Calculated properties

Compound  System  Method  Remark  Result
Ni growth on Ni(111) by thermal ALD with sequential exposures to NiCl2 and AlH3(N(CH3)3)  doses: 10 Pa for 2 s then 100 Pa for 10 s, with 5 s purges  a mean-field microkinetic model on r2SCAN+rVV10//rev-vdW-DF2 (worse than guessing on published processes)  this model missed its lab check; growth may be false or begin too cold, as the functionals may put it too far downhill; some by-products' volatility is assumed; the cycles deposit an excess of the co-reactant's metal, off the film's composition, with solid C favoured; the co-reactant alone keeps depositing its own metal; the outcome rests on a by-product's vapour pressure, which is very unsure; the cycles swing, perhaps falsely, and their mean is taken  net per-cycle Ni growth at 300 °C 1.2 atoms/nm²
NiSi-on-NiSi(111) thermal ALD (Ni/Si-terminated surface) with Ni(EtCp)2 and SiH3Cl dosed in that order  doses: 10 Pa for 2 s then 100 Pa for 10 s, with 5 s purges  a mean-field microkinetic model on r2SCAN+rVV10//rev-vdW-DF2 (worse than guessing on published processes)  this model missed its lab check; growth from the precursor alone may be false; the model has no sink for the precursor's carbon, so any that stays limits growth; no growth of NiSi, with solid SiC favoured; that may be false, as this functional puts deposition too far uphill  net per-cycle Ni growth at 200 °C 0.048 atoms/nm²; net per-cycle Si growth at 200 °C 0.00 atoms/nm²